{"compound": "rhombohedral Mg3Hf2 (11-20)", "space_group": "R-3m", "system": "11.1 Å film", "method": "MS0", "remark": "doubtful: it includes the strain energy of another functional's geometry", "surface energy σ [J/m²]": 1.3}
{"compound": "tetragonal Zr4RhGe (1 0 0)", "space_group": "I422", "system": "6.5 Å film", "method": "HSE06", "remark": "doubtful: it includes the strain energy of another functional's geometry", "surface energy σ [J/m²]": 2.0}
{"compound": "tetragonal Ag4Cu (1 1 0)", "space_group": "I4/m", "system": "13.4 Å film", "method": "vdW-DF-C09", "remark": "doubtful: it includes the strain energy of another functional's geometry", "surface energy σ [J/m²]": 1.6}
{"compound": "α-Gd2S3 (0 0 1)", "system": "22.6 Å film", "method": "PET-OMat-S (machine-learned potential)", "surface energy σ [J/m²]": 1.0}
{"compound": "tetragonal MgSc4Ag (1 0 1)", "space_group": "P4/mmm", "system": "12.6 Å film", "method": "PBEsol", "surface energy σ [J/m²]": 1.4}
{"compound": "B2 GdAl (1 1 0)", "space_group": "Pm-3m", "system": "5.1 Å film", "method": "MACE-MPA-0 (machine-learned potential)", "surface energy σ [J/m²]": 1.0}
{"compound": "orthorhombic CaNbO3 (0 0 1)", "space_group": "Pnma", "system": "5.5 Å film", "method": "r2SCAN", "surface energy σ [J/m²]": 1.3}
{"compound": "monoclinic Ca2Fe2Ge2N (0 1 0)", "space_group": "C2/m", "system": "3.9 Å film", "method": "r²SCAN+rVV10", "remark": "doubtful: it includes the strain energy of another functional's geometry", "surface energy σ [J/m²]": 1.6}
{"compound": "hexagonal Ca2Pd6Ge3 (10-10)", "space_group": "P-62m", "system": "6.3 Å film", "method": "r²SCAN+SOC", "remark": "doubtful: it includes the strain energy of another functional's geometry", "surface energy σ [J/m²]": 1.1}
{"compound": "tetragonal AlBAs2 (1 0 0)", "space_group": "P-4m2", "system": "12.8 Å film", "method": "r2SCAN", "surface energy σ [J/m²]": 0.8}
{"compound": "tetragonal Rb4SSe (1 0 1)", "space_group": "P4/mmm", "system": "4.5 Å film", "method": "HSE06", "surface energy σ [J/m²]": 0.1}
{"compound": "hexagonal Na3Ba3As2Bi (10-10)", "space_group": "P-62m", "system": "21.2 Å film", "method": "PBEsol", "surface energy σ [J/m²]": 0.5}